Simulation summary

G0W0@r²SCAN predicts that MgMnF5 (magnesium manganese fluoride) [#2] (start: r²SCAN) has an Eg (G0W0/r2SCAN) of 4.87 eV, a G0W0/r2SCAN lowest spin-allowed direct bandgap of 5.05 eV, a spin splitting of the conduction band edge (r2SCAN+G0W0) of 0.63 eV and a spin splitting ΔE_VBM (G₀W₀/r²SCAN) of 0.04 eV.
DFT-r2SCAN predicts that a (130)-oriented surface of Hf3Ge (hafnium germanide) [#86] has a surface energy per unit area of 1.99 J/m^2.
band alignment (HSE06, as a correction to r²SCAN) gives a (010)-oriented surface of BaV2O6 (barium metavanadate) [#21] (atoms: as cut, against: SiC) a CBO with respect to cubic SiC (HSE06) of 3.09 eV, an Ev(cubic SiC) − Ev at the HSE06 level of -0.81 eV and a min(CBO, VBO) relative to cubic SiC (HSE06) of -0.81 eV.
DFT-r2SCAN predicts that the Ti-Co-Pt compound TiCoPt [#63] has a volume per atom of 13.8 Å³ per atom.
DFT-r2SCAN predicts that HfTi7V16O56 (hafnium titanium vanadium oxide) [#148] has a mass per unit volume of 2.97 g/cc, an E_compound − E_competing phases of 0 meV/atom and an atomization energy per atom of 6.18 eV atom⁻¹.
DFT-r2SCAN predicts that a (111)-oriented surface of Mn-Co compound MnCo3 [#225] has a surface energy per unit area of 2.38 J/m^2.
r²SCAN+U predicts that Ca6TiO8 (calcium titanium oxide) [#225] has a modulus of rigidity (G) of 78 GPa and a modulus of elasticity in tension of 190 GPa.
DFT-r2SCAN predicts that SrThO3 (strontium thorate) [#62] has a modulus of rigidity (G) of 55 GPa and a modulus of elasticity in tension of 143 GPa.
DFT-r2SCAN predicts that a (001)-oriented surface of Mg-Fe-Ir compound MgFeIr [#74] has a surface energy per unit area of 1.85 J/m^2.
the study of a defect in HSE06 (with r²SCAN's lattice and size correction) predicts that Nb on W's site in DyCuW2O8 [P-1] (remark: 4f levels left out) has an acceptor transition level of the defect above the valence band maximum (HSE06) of 0.68 eV and a deepest defect level from the nearest band edge (HSE06) of 0.68 eV.
r²SCAN+rVV10 gives MgAl2S4 [Pnma] a compression modulus of 74 GPa.
r²SCAN+rVV10, against HSE06's band edges predicts that interstitial H in HgCdTe2 [P-4m2] has a H⁺ interstitial formation energy at the valence band edge of 1.07 eV.